Within WC, Al$_{8}$NbTi$_{3}$ (Cm) is found to have a density of states within about 0.4 eV of the Fermi level of 0.450 states/eV per atom.
LiZrRhPb (F-43m) was studied in LDA (VWN) (remark: doubtful), where its hole mass (harmonic mean over directions) equals 0.910 m_e.
SnAuCu$_{2}$ (P4/mmm) was studied in PBEsol (remark: without LO-TO splitting), where its highest zone-center phonon equals 193 cm-1.
Sn$_{4}$Hg$_{4}$EuSr (P4mm) was studied in PBEsol (remark: doubtful), where its density of states within about 0.2 eV of the Fermi level equals 0.394 states/eV per atom.
Within r²SCAN, BaNi2Si (R3m) (remark: doubtful) is found to have a mean Fermi velocity of 3.539 10⁵ m/s.
In$_{5}$Sb$_{3}$S (P6$_{3}$/mcm) was studied in PET-OMAD-S (machine-learned potential), where its formation energy equals -0.05 eV/atom.
Within HSE06, ordered Cs$_{1.5}$Rb$_{1.5}$Bi (P3m1) (ε$_{biax}$ = -1.6% in the (0001) plane) is found to have a calculated band gap of 0.30 eV.
Pt$_{2}$HfS$_{6}$ (P-31m) was studied in MN15-L (remark: doubtful), where its electron effective mass equals 1.02 m_e.